{"compound": "rhombohedral Y8Bi3SbTe4", "space_group": "R-3m, rhombohedral", "method": "r2SCAN+rVV10", "mean imaginary part of the interband dielectric function from 800 to 2500 nm": 1.3}
{"compound": "tetragonal Sr2Cu3AgP4", "space_group": "P-4m2, tetragonal", "method": "r2SCAN", "mean imaginary part of the interband dielectric function from 800 to 2500 nm": 16}
{"compound": "orthorhombic Y2MgIr2", "space_group": "Immm, orthorhombic", "method": "r2SCAN", "mean imaginary part of the interband dielectric function from 800 to 2500 nm": 28}
{"compound": "trigonal LaY3Al8", "space_group": "P3m1, trigonal", "method": "r2SCAN", "mean imaginary part of the interband dielectric function from 800 to 2500 nm": 39}
{"compound": "hexagonal Ti4GaAsN2", "space_group": "P-6m2, hexagonal", "method": "r2SCAN", "mean imaginary part of the interband dielectric function from 800 to 2500 nm": 40}
{"compound": "NbB3", "space_group": "C2/c", "method": "r2SCAN", "mean imaginary part of the interband dielectric function from 800 to 2500 nm": 48}
{"compound": "orthorhombic Rh3Zn2Ge", "space_group": "Cmmm, orthorhombic", "method": "r2SCAN", "mean imaginary part of the interband dielectric function from 800 to 2500 nm": 20}
{"compound": "Co2NbIn", "space_group": "P4/mmm", "method": "r2SCAN", "mean imaginary part of the interband dielectric function from 800 to 2500 nm": 24}